optB86b-vdW gives TaNb5C3Se6 (Cm) a D(E) averaged from about 0.4 eV below to about 0.4 eV above EF of 0.253 states/eV per atom.
DFT-PBEsol predicts that AuPd (R-3m) (remark: doubtful: the k-mesh, or the interpolation on it, may be too coarse) has a D(E) averaged from about 0.4 eV below to about 0.4 eV above EF of 0.896 states/eV per atom.